Q: What does HSE06 give for Cs2NaGaP2 (Ibam, No. 72)?
A: The calculated least direct gap is 2.21 eV.

Task: estimate the HSE06 result for AgMgInBr6 (P312).
Answer: calculated least direct gap 3.17 eV